First-principles data

[PBEsol] HfO2: polar orthorhombic HfO2 with 1 H added, in charge state +1, structure 1d3010: energy from the start = -0.55 eV
[PBEsol] InP: InP with 1 Be, 1 Mg and 2 H added, and 2 In removed, structure b7007a: energy from the start = 0.18 eV
[r2SCAN meta-GGA] Si: the Si(001) surface with 1 C, 1 O and 2 H added, structure f406f2: energy from the start = -4.54 eV
[PBEsol] SiO2: α-quartz with 1 O and 3 H added, and 1 Si removed, structure 8423a6: energy from the start = 0.03 eV
[PBEsol] TiN: the TiN(001) surface with 2 Al added and 1 N removed, structure 2d5180: energy from the start = 2.24 eV
[PBEsol] BN: monolayer hexagonal BN with 2 B removed, structure 0ea79a: energy from the start = -1.69 eV
[PBEsol] Ge: germanium with 1 As added and 2 Ge removed, in charge state +1, structure 3122b0: energy from the start = 0.00 eV
[PBEsol] Al2O3: α-Al2O3 with 1 O and 1 H added, in charge state −1, structure 1cee2c: energy from the start = 1.19 eV
[r2SCAN meta-GGA] In2O3: In2O3 with 1 N and 2 H added, in charge state −1, structure 012824: energy from the start = -2.14 eV
[PBEsol] GaN: GaN with 1 C, 1 Ga and 1 O added, and 2 N removed, in charge state +1, structure 3b8e4f: energy from the start = 0.12 eV
[PBEsol] SiC: 4H-SiC with 1 C, 1 O and 1 P added, in charge state −1, structure b5d0fc: energy from the start = -6.68 eV
[PBEsol] GaSb: GaSb with 2 Si added, and 1 Ga and 2 Sb removed, in charge state −2, structure 02570c: energy from the start = -0.02 eV